Hf0.5Zr0.5O2:Be (Pca2₁, 3.12% cation-site substitution, 1.56% of O sites vacant for charge balance), ε = +2% (biaxial), (111) film, Zr16Hf15BeO63 SQS supercell, uniform P reversal, spacer and polar layers trading places by GGA-PBEsol (remark: not checked against measurements) => reaction energy of polarization switching, E_final − E_initial, without dopant rearrangement 0.8 meV per formula unit, spontaneous polarization P_s (half the switched charge along c) 42.4 μC/cm2
gas-phase ligand-exchange reaction In(CH3)3 + GeH4 → InH(CH3)2 + GeH3CH3 by ωB97X-D3(BJ) => In-H bond length in the first product (bond formed by the reaction) 1.74 angstrom, Mayer bond order of the first product's new indium–hydrogen bond 0.93, Hirshfeld stockholder charge on the first product's indium atom 0.55 e, Ge-C bond length in the second product (bond formed by the reaction) 1.95 angstrom, Ge–C Mayer bond order in the second product (new bond) 1.06, Hirshfeld partial charge q(Ge) in the second product 0.28 e
Mo3Al [Pm-3n], vacancy-mediated tin diffusion, Mo-site substitutional–vacancy pair, vacancy also on the Mo site by optB86b-vdW on r2SCAN geometries (remark: not checked against measurements) => vacancy–solute binding energy, positive for attraction 1.62 eV
interstitial Pd in amorphous HfO2, lowest-energy site per supercell, averaged over supercells by PBEsol on r2SCAN geometries (remark: not checked against measurements; a learned potential made the glass; an electronic state is unsure) => (0/−) level relative to the valence band maximum 3.44 eV
fluorinated monoclinic HfO2(-111), with 18.3 F per nm², C atom (bonded to H, C and 2 Co) of intact adsorbed dicobalt hexacarbonyl tert-butylacetylene, coverage 0.76 per nm² by HSE06 ΔSCF on r2SCAN+rVV10 geometries (remark: its lab check passed, but had no case like this; the surface is metastable, as it has a lower form; a bond of the surface opens; less sure, as electrons probably drifted into a level that the hole pulls down) => E_B(C 1s) (adsorbate-free surface E_vac = 0, calibrated to one experimental line) 290.23 eV
amorphous In-Ga-Zn-O (In:Ga:Zn = 1:1:4), Zn atom (bonded to 4 O; 3.46 Å from the defect) at an O vacancy holding one H (charge +1; as H on metal; the missing O was bonded to 1 In and 2 Zn; nearest metals Zn at 1.7 Å, Zn at 1.7 Å, Zn at 2.8 Å, In at 3.0 Å and In at 3.3 Å) by HSE06 on r2SCAN geometries (remark: such values missed their lab check; a learned potential made the glass; includes a lasting rearrangement of the glass; the sign means little, as η is near 1) => ⁶⁷Zn quadrupole coupling constant (C_Q) -12.3 MHz
SiH3N(CH3)2 adsorbed on (111)-oriented, Ni/Si-terminated NiSi after prior adsorption of 3.5 N(CH3)2 per nm², cell cross-section 1.16 nm^2 by RPBE//rev-vdW-DF2 (remark: the same calculation in rev-vdW-DF2 missed its lab check on clean surfaces; an adsorbed state may be short-lived; it may split as it lands; it binds differently on the clean surface) => adsorption energy difference from the bare surface (positive if weaker) 0.56 eV
bilayer of GaSe-type Ga2SSe (Se-Ga-Ga-S from the bottom) on SnS2 in AbC AccA stacking, site order bottom to top, uppercase = anion, coherently strained layers by DFT-LDA (remark: not checked against measurements) => valence band edge referenced to the upper vacuum level -6.169 eV, conduction band minimum relative to the top vacuum level -5.478 eV
diamond cubic Si [Fd-3m], Bi_{Si}-S_{Si} associate, energetically preferred configuration in each charge state by HSE => ΔE^f (q = 0, hydrostatic, ΔV/V_0 = -1.5%) 108 meV, ΔE^f (q = 0, hydrostatic, ΔV/V_0 = +1.5%) -110 meV, change in defect formation energy at -2% biaxial strain in the (001) plane, most favorable orientation, charge state 0 63 meV, change in defect formation energy at -1% strain under uniaxial stress along [110] for charge state 0, most favorable orientation -9 meV, change in defect formation energy at +1% strain under uniaxial stress along [110] for charge state 0, most favorable orientation -81 meV
Mo(CH2CHCHCH2)3* → Mo(CH2CHCHCH2)2(CH2CHCCH2)* + H* on Mo(110) precovered with 9.1 CO/nm², cell cross-section 1.75 nm^2 by optB88-vdW//rev-vdW-DF2 (remark: the same calculation in rev-vdW-DF2 missed its lab check on clean surfaces' barriers; the program warned about an electronic state; includes a transfer of charge that depends on the cell, and is probably overstated) => E_a from the adsorbed reactant 1.55 eV
the product complex of the gas-phase ligand exchange RuH2Cl2 + AlH3 → RuH3Cl + AlH2Cl, triplet by r2SCAN-D4//ωB97X-D3(BJ) (remark: not checked against measurements) => enthalpy minus the summed enthalpies of the isolated reactants, all at 298 K -188.7 kJ/mol
clean MgO(100) surface, surface Mg atom (bonded to 5 O, and to N of the adsorbate; 0.1 Å above the adsorbate-free surface's top heavy atom; one of 2 alike) beside intact adsorbed SiH2(NHtBu)2, adsorbed at a surface density of 0.71 × 10¹⁴ per cm² by r2SCAN on r2SCAN+rVV10 geometries => Q_Bader of Mg (ground state) 1.68 e, QTAIM charge of Mg in the presence of the core hole, including the hole's charge 2.26 e
wurtzite ZnO, clean (10-10) surface, ordered monolayer of the carboxylic acid C8H8O2 (R-COOH → RCOO* + H*, R = benzyl, H* on a surface anion), molecules packed at 2.98 per nm², 1 to a cell by rev-vdW-DF2 (remark: this kind of calculation missed its lab check; such tilts were far too large) => chain tilt angle from the surface normal 62 °
4H-SiC [P63mc], As_{Si}-Cl_{C} associate, on h-site C and h-site Si, spin moment 0 μB for charge +2 and 1 μB for charge +1, metastable state at charge +2 by HSE (remark: depends on the cell's size; such values missed their lab check) => FWHM at 0 K of the luminescence from hole capture by a centre of charge +1 0.47 eV
rearranged form of amorphous Al2O3 with OH, then modified (added HCl: 0.9 per nm²), recoil ejection of Cl from the surface, kick along the outward normal to the Cl atom, which has 1 Cl-Al bond to the surface and lies 0.34 Å below the highest atom, 1.11 nm² cell at 0 K, one trajectory after a recoil of 6.255 eV by r2SCAN molecular dynamics (remark: a learned potential made the glass) => potential energy change at 8.8 fs 0.77 eV, potential energy change at 19.3 fs 1.88 eV, potential energy change at 29.8 fs 2.66 eV, potential energy change at 41.8 fs 3.20 eV, potential energy change at 55.3 fs 3.52 eV
amorphous oxide of In and Zn in the atomic ratio 1:2, O atom (of a hydroxyl; neighbours Zn at 1.96 Å (which has 4 O), Zn at 2.18 Å (5 O), In at 2.28 Å (6 O); H at 1.000 Å; 1.0 Å from the defect) at interstitial H (charge -1; as a hydroxyl; nearest metals Zn at 2.5 Å, Zn at 2.7 Å, In at 2.8 Å, Zn at 2.8 Å and In at 3.1 Å) by LAK ΔSCF on r2SCAN geometries (remark: a learned potential made the glass; it may ionize in a larger cell; metals trap two of the electrons, and in HSE06 such forms are almost never as stable as charge +1; includes a lasting rearrangement of the glass; without the cell's charged background, about 0.2 eV higher per unit of positive charge) => O 1s XPS binding energy shift vs. the mean over O atoms in the defect-free film 1.34 eV
the reaction RhF6* → RhF5* + F* on Al/Rh-terminated RhAl(110) precovered with 15.8 Al per nm², 1.01 nm² cell by optB88-vdW//rev-vdW-DF2 (remark: the same calculation in rev-vdW-DF2 missed its lab check on clean surfaces' barriers; the surface itself rearranges; only an estimate, as no saddle converged; a reactant or product has no intact minimum) => energy of the activated complex relative to the reactant in the gas phase -9.91 eV
C [Fd-3m], I_{C}, 1 × 10²⁰ cm⁻³ defects in the +2 charge state, 1 unpaired electron each, excluding scattering by free carriers by HSE06 (partly with r2SCAN force constants) + T-matrix and Boltzmann transport (remark: the same calculation in r2SCAN missed its lab check on dopants that give free carriers; leaves out scattering by the defect's spin or reorientation; from a small supercell, whose images affect the defect strongly) => mean defect scattering rate of 4 THz phonons 91 ns⁻¹, mean defect scattering rate of 6 THz phonons 660 ns⁻¹, mean defect scattering rate of 8 THz phonons 170 ns⁻¹, mean defect scattering rate of 12 THz phonons 170 ns⁻¹, mean defect scattering rate of 16 THz phonons 180 ns⁻¹, mean defect scattering rate of 24 THz phonons 150 ns⁻¹
amorphous In-Ga-Zn-O (In:Ga:Zn = 10:1:1), O atom (bonded to 2 In and 1 Zn; 3.56 Å from the defect) at an O vacancy (charge 0; the missing O was bonded to 3 In; nearest metals In at 2.1 Å, In at 2.2 Å, In at 2.8 Å, In at 3.6 Å and In at 3.6 Å) by r²SCAN (remark: not checked against measurements; a learned potential made the glass; it may ionize in a larger cell; includes a lasting rearrangement of the glass; with the core hole its sign may differ) => ΔE_B(O 1s, initial state) with respect to the pristine-film O average -0.48 eV, initial-state contribution to the O 1s binding energy shift, referenced to the same atom with no defect present -0.35 eV
aqueous reaction GeF3-OSi(OH)3 + F⁻ (Ge–O cleavage, Ge silicate cluster model), 3 additional explicit water molecules, 1 M etchant, associative pathway, not the lowest path found by ωB97M-V/SMD//B3LYP-D4 (remark: this method missed its lab check; rough, as a constrained structure stands in for a saddle) => overall free-energy barrier ΔG‡ (25 °C, largest climb from the reactants or any earlier minimum) 38.0 kJ/mol
amorphous oxide of Ga and Zn in the atomic ratio 5:1, Ga atom (bonded to 4 O; 3.97 Å from the defect) at interstitial H (charge -1; as H on metal; nearest metals Ga at 1.6 Å, Ga at 2.7 Å, Ga at 3.2 Å, Ga at 3.2 Å and Zn at 3.4 Å) by HSE06 on r2SCAN geometries (remark: such values missed their lab check; a learned potential made the glass; usually not the lowest form at this charge; includes a lasting rearrangement of the glass; the sign means little, as η is near 1) => gallium-71 quadrupolar coupling C_Q 14.4 MHz
IrF/IrSi(011) (b < a < c setting, Si-terminated) with 10.2 F/nm² preadsorbed, cell cross-section 1.57 nm^2 by rev-vdW-DF2 (remark: the surface itself rearranges; the layer rearranges into a lower form than its reference; the search may have missed a lower arrangement of the layer; may include a further rebuilding of the surface) => sum of net atomic Bader charges over the adsorbate -0.70 e, adsorption-induced work function change 0.24 eV, highest-frequency harmonic mode of the adsorbate 611 cm^-1
RhSi [Pnma], vacancy-mediated germanium diffusion, substitutional on the Si site, paired with a Si vacancy, b < a < c setting, chemical potentials limited by the elemental phases or spontaneous vacancy formation, competing compounds neglected by r²SCAN (remark: this method missed its lab check; diffusion in real samples may be far faster) => activation energy of diffusion with equilibrium vacancies, Rh-rich 2.36 eV, activation energy of diffusion with equilibrium vacancies, Si-rich 4.05 eV
single Nb adatom at a close-packed step on vicinal Rh(100) by GGA-PBEsol => first-neighbor distance to Rh at the foot of the step 2.45 angstrom, Bader atomic charge at the step foot 1.14 e, Hirshfeld local magnetic moment magnitude at the bottom of the step 0.00 Bohr magnetons